First-principles data

According to r²SCAN, hexagonal Ir6LaSn4 (P-6m2) has an electrons per atom (filled shells, La 5d) of 2.1, a band centre from the Fermi level (filled shells, La 5d) of -2.85 eV, an electrons per atom (filled shells, La 4f) of 0.2, a band centre from the Fermi level (filled shells, La 4f) of -1.79 eV, an electrons per atom (filled shells, Ir 5d) of 8.2 and a band centre from the Fermi level (filled shells, Ir 5d) of -2.64 eV.
At the r²SCAN level, NbFe4P2 (P42/mnm) shows an electrons per atom (filled shells, Nb 4d) of 4.4, a band centre from the Fermi level (filled shells, Nb 4d) of -2.98 eV, an electrons per atom (filled shells, Fe 3d) of 6.8, a band centre from the Fermi level (filled shells, Fe 3d) of -2.67 eV, an electrons per atom (filled shells, P 3p) of 3.8 and a band centre from the Fermi level (filled shells, P 3p) of -5.68 eV.
At the r²SCAN level, orthorhombic CaCuGa (Imm2) shows an electrons per atom (filled shells, Cu 3d) of 9.8, a band centre from the Fermi level (filled shells, Cu 3d) of -3.05 eV, an electrons per atom (filled shells, Ga 4s) of 1.5, a band centre from the Fermi level (filled shells, Ga 4s) of -6.16 eV, an electrons per atom (filled shells, Ga 4p) of 3.0 and a band centre from the Fermi level (filled shells, Ga 4p) of -2.03 eV.
At the r²SCAN level, tetragonal Co3Ga16Gd4 (P4/mmm) shows an electrons per atom (filled shells, Gd 5d) of 2.5, a band centre from the Fermi level (filled shells, Gd 5d) of -2.90 eV, an electrons per atom (filled shells, Gd 4f) of 7.0, a band centre from the Fermi level (filled shells, Gd 4f) of -5.11 eV, an electrons per atom (filled shells, Co 3d) of 8.0 and a band centre from the Fermi level (filled shells, Co 3d) of -1.70 eV.
According to r²SCAN, rhombohedral Al3Mg2Pd (R-3m) has an electrons per atom (filled shells, Pd 4d) of 9.4, a band centre from the Fermi level (filled shells, Pd 4d) of -4.28 eV, an electrons per atom (filled shells, Al 3p) of 2.7 and a band centre from the Fermi level (filled shells, Al 3p) of -3.78 eV.
At the r²SCAN level, monoclinic Ca4CuPd2 (Cm) shows an electrons per atom (filled shells, Pd 4d) of 9.7, a band centre from the Fermi level (filled shells, Pd 4d) of -2.93 eV, an electrons per atom (filled shells, Cu 3d) of 9.9 and a band centre from the Fermi level (filled shells, Cu 3d) of -2.86 eV.
According to r2SCAN+rVV10, hexagonal LaRbSe2 (P63/mmc) has an electrons per atom (filled shells, Rb 4p) of 6.0, a band centre from the valence band top (filled shells, Rb 4p) of -10.06 eV, an electrons per atom (filled shells, La 5d) of 1.7, an electrons per atom (filled shells, La 4f) of 0.2, a band centre from the valence band top (filled shells, La 4f) of -0.51 eV and an electrons per atom (filled shells, Se 4p) of 4.9.
At the r²SCAN level, trigonal Cu2KP2Th (P-3m1) shows an electrons per atom (filled shells, K 3p) of 6.0, a band centre from the Fermi level (filled shells, K 3p) of -15.05 eV, an electrons per atom (filled shells, Th 6d) of 2.9, an electrons per atom (filled shells, Th 5f) of 0.6, a band centre from the Fermi level (filled shells, Th 5f) of -2.48 eV and an electrons per atom (filled shells, Cu 3d) of 9.7.
According to r²SCAN, monoclinic Ir3Se4Te2 (C2/m) has an electrons per atom (filled shells, Se 4p) of 4.2 and a band centre from the Fermi level (filled shells, Se 4p) of -4.61 eV.
According to r²SCAN, Co2Pd2AsP (P4mm) has an electrons per atom (filled shells, Co 3d) of 8.0, a band centre from the Fermi level (filled shells, Co 3d) of -2.29 eV, an electrons per atom (filled shells, Pd 4d) of 9.2, a band centre from the Fermi level (filled shells, Pd 4d) of -3.55 eV, an electrons per atom (filled shells, As 4s) of 1.6 and a band centre from the Fermi level (filled shells, As 4s) of -12.73 eV.
At the r²SCAN level, tetragonal InIr4Sn3Sr2 (P-4m2) shows an electrons per atom (filled shells, Ir 5d) of 8.3, a band centre from the Fermi level (filled shells, Ir 5d) of -2.44 eV, an electrons per atom (filled shells, In 5s) of 1.2, a band centre from the Fermi level (filled shells, In 5s) of -6.02 eV, an electrons per atom (filled shells, In 5p) of 2.1 and a band centre from the Fermi level (filled shells, In 5p) of -3.59 eV.
According to r²SCAN, orthorhombic ScZr2 (Cmcm) has an electrons per atom (filled shells, Sc 3d) of 1.8, a band centre from the Fermi level (filled shells, Sc 3d) of -1.09 eV, an electrons per atom (filled shells, Zr 4d) of 3.2 and a band centre from the Fermi level (filled shells, Zr 4d) of -1.20 eV.
At the r²SCAN level, monoclinic C3Nb2P3V4 (C2/c) shows an electrons per atom (filled shells, Nb 4d) of 4.2, an electrons per atom (filled shells, V 3d) of 3.9, a band centre from the Fermi level (filled shells, V 3d) of -3.06 eV, an electrons per atom (filled shells, C 2p) of 3.3, a band centre from the Fermi level (filled shells, C 2p) of -4.66 eV and an electrons per atom (filled shells, P 3p) of 3.6.
According to r²SCAN, KTl2InF6 (P21/c) has an electrons per atom (filled shells, In 5s) of 0.4, a band centre from the valence band top (filled shells, In 5s) of -4.74 eV, an electrons per atom (filled shells, In 5p) of 0.6, a band centre from the valence band top (filled shells, In 5p) of -3.35 eV, an electrons per atom (filled shells, F 2p) of 5.7 and a band centre from the valence band top (filled shells, F 2p) of -2.22 eV.
At the r²SCAN level, YbBiO4 (P2/c) shows an electrons per atom (filled shells, Bi 6p) of 1.1, a band centre from the valence band top (filled shells, Bi 6p) of -4.22 eV, an electrons per atom (filled shells, O 2p) of 4.9 and a band centre from the valence band top (filled shells, O 2p) of -2.35 eV.
According to r2SCAN+rVV10, C36H20Fe4O12P2S2 (P-1) has an electrons per atom (filled shells, P 3p) of 3.0, a band centre from the valence band top (filled shells, P 3p) of -3.39 eV, an electrons per atom (filled shells, O 2p) of 4.4, a band centre from the valence band top (filled shells, O 2p) of -6.20 eV, an electrons per atom (filled shells, S 3p) of 4.1 and a band centre from the valence band top (filled shells, S 3p) of -3.19 eV.
At the r²SCAN level, Na4Cr3UO14 (P-1) shows an electrons per atom (filled shells, Cr 3d) of 3.9, a band centre from the valence band top (filled shells, Cr 3d) of -3.57 eV, an electrons per atom (filled shells, U 6d) of 1.6, a band centre from the valence band top (filled shells, U 6d) of -3.41 eV, an electrons per atom (filled shells, U 5f) of 2.6 and a band centre from the valence band top (filled shells, U 5f) of -1.82 eV.
According to r²SCAN, La4MgIn12 (Im-3m) has an electrons per atom (filled shells, In 5p) of 2.0 and a band centre from the Fermi level (filled shells, In 5p) of -2.65 eV.
According to r2SCAN+rVV10, monoclinic Fr3Se3Si (C2/m) has an electrons per atom (filled shells, Si 3p) of 2.4, an electrons per atom (filled shells, Se 4p) of 5.0 and a band centre from the valence band top (filled shells, Se 4p) of -1.39 eV.
At the r²SCAN level, monoclinic Al2CuLa2 (C2/m) shows an electrons per atom (filled shells, Al 3p) of 2.2 and a band centre from the Fermi level (filled shells, Al 3p) of -1.88 eV.
According to r2SCAN+U, orthorhombic Ba2MnO4 (Pnma) has an electrons per atom (filled shells, Ba 5p) of 5.9, a band centre from the valence band top (filled shells, Ba 5p) of -12.01 eV, an electrons per atom (filled shells, Mn 3d) of 4.9, a band centre from the valence band top (filled shells, Mn 3d) of -4.18 eV, an electrons per atom (filled shells, O 2p) of 5.1 and a band centre from the valence band top (filled shells, O 2p) of -3.13 eV.
According to r²SCAN, orthorhombic MgPd6Sc5 (Immm) has an electrons per atom (filled shells, Sc 3d) of 1.8, a band centre from the Fermi level (filled shells, Sc 3d) of -2.48 eV, an electrons per atom (filled shells, Pd 4d) of 9.3 and a band centre from the Fermi level (filled shells, Pd 4d) of -3.64 eV.
According to r2SCAN+rVV10, tetragonal As5AuBa8 (I-4) has an electrons per atom (filled shells, Ba 5p) of 6.0, a band centre from the valence band top (filled shells, Ba 5p) of -13.09 eV, an electrons per atom (filled shells, Au 5d) of 9.9, a band centre from the valence band top (filled shells, Au 5d) of -4.06 eV, an electrons per atom (filled shells, As 4s) of 1.8 and a band centre from the valence band top (filled shells, As 4s) of -8.69 eV.
According to r2SCAN+rVV10, orthorhombic AlAs2LiRb2 (Ibam) has an electrons per atom (filled shells, Rb 4p) of 6.0, a band centre from the valence band top (filled shells, Rb 4p) of -11.96 eV, an electrons per atom (filled shells, Al 3p) of 1.9, an electrons per atom (filled shells, As 4s) of 1.6, a band centre from the valence band top (filled shells, As 4s) of -9.69 eV and an electrons per atom (filled shells, As 4p) of 4.4.
According to r2SCAN+U+rVV10, LiV2I6 (C2) has an electrons per atom (filled shells, V 3d) of 3.6, a band centre from the valence band top (filled shells, V 3d) of -1.52 eV, an electrons per atom (filled shells, I 5p) of 5.4 and a band centre from the valence band top (filled shells, I 5p) of -2.39 eV.
According to r²SCAN, tetragonal CTi2VZn (P4/mmm) has an electrons per atom (filled shells, Ti 3d) of 3.0, a band centre from the Fermi level (filled shells, Ti 3d) of -2.01 eV, an electrons per atom (filled shells, V 3d) of 3.9, a band centre from the Fermi level (filled shells, V 3d) of -1.82 eV, an electrons per atom (filled shells, Zn 3d) of 9.9 and a band centre from the Fermi level (filled shells, Zn 3d) of -6.96 eV.
At the r²SCAN level, orthorhombic C2SbZr4 (Cmcm) shows an electrons per atom (filled shells, Sb 5p) of 3.6 and a band centre from the Fermi level (filled shells, Sb 5p) of -3.72 eV.
According to r²SCAN, orthorhombic O2ZnZr4 (Cmcm) has an electrons per atom (filled shells, Zr 4d) of 3.0, a band centre from the Fermi level (filled shells, Zr 4d) of -2.47 eV, an electrons per atom (filled shells, Zn 3d) of 9.9, a band centre from the Fermi level (filled shells, Zn 3d) of -7.59 eV, an electrons per atom (filled shells, O 2p) of 4.8 and a band centre from the Fermi level (filled shells, O 2p) of -7.25 eV.
At the r²SCAN level, Sc4Hf2Al3N3 (C2/c) shows an electrons per atom (filled shells, N 2p) of 4.1 and a band centre from the Fermi level (filled shells, N 2p) of -4.59 eV.
According to r2SCAN+rVV10, rhombohedral Br3HgIn3 (R-3) has an electrons per atom (filled shells, Hg 5d) of 9.9, a band centre from the valence band top (filled shells, Hg 5d) of -7.06 eV, an electrons per atom (filled shells, In 5s) of 1.8, a band centre from the valence band top (filled shells, In 5s) of -3.70 eV, an electrons per atom (filled shells, In 5p) of 1.2 and an electrons per atom (filled shells, Br 4p) of 5.3.
According to r²SCAN, tetragonal Ca2GeRh4Sb3 (P-4m2) has an electrons per atom (filled shells, Sb 5s) of 1.6, a band centre from the Fermi level (filled shells, Sb 5s) of -10.31 eV, an electrons per atom (filled shells, Sb 5p) of 3.5 and a band centre from the Fermi level (filled shells, Sb 5p) of -3.92 eV.
According to r2SCAN+rVV10, Zr6RuBr15 (Im-3m) has an electrons per atom (filled shells, Zr 4d) of 2.7, an electrons per atom (filled shells, Ru 4d) of 7.2, a band centre from the Fermi level (filled shells, Ru 4d) of -2.67 eV, an electrons per atom (filled shells, Br 4p) of 5.3 and a band centre from the Fermi level (filled shells, Br 4p) of -3.71 eV.